With DFT (r2SCAN), we obtain for trigonal Y6MgSi2Se14 [P3, No. 143] a heat of formation of -1.68 eV atom⁻¹.